* OPbSm2 [P4/nmm, no. 129]: DFT-r2SCAN volume per atom 24.1 Å³ per atom
* La2Ni4Sb3Sn [P-4m2, no. 115]: DFT-r2SCAN volume per atom 20.1 Å³ per atom
* In4Pd15Tm [P4/mmm, no. 123]: DFT-r2SCAN volume per atom 16.2 Å³ per atom
* Mg6S5Se [C2/m, no. 12]: r2SCAN+rVV10 volume per atom 17.9 Å³ per atom
* CuPbSe3Tb [Pnma, no. 62]: r2SCAN+rVV10 volume per atom 23.9 Å³ per atom
* monoclinic perovskite BiMnO3 [C2/c, no. 15]: r2SCAN+U volume per atom 12.5 Å³ per atom
* B2C2Y [P4/mbm, no. 127]: r2SCAN+rVV10 volume per atom 10.1 Å³ per atom
* AuF48Sb7Te16 [P1, no. 1]: r2SCAN+rVV10 volume per atom 17.8 Å³ per atom